Crystal, Space group, measured, Functional, Remark, Long-wavelength transverse optical (TO) phonon frequency [cm^-1]
zinc-blende AlP, F-43m, zone-centre TO phonon = 54.6 meV (300 K), vdW-DF3-opt2, -, 432
sulvanite Cu3S4V, -, -, r2SCAN+D3, the highest polar mode's, 453